First-principles data

SrSn3 in R-3m (element: Sn) was studied in r²SCAN, where its mean screening shift of Sn 3d5/2 equals 0.19 eV.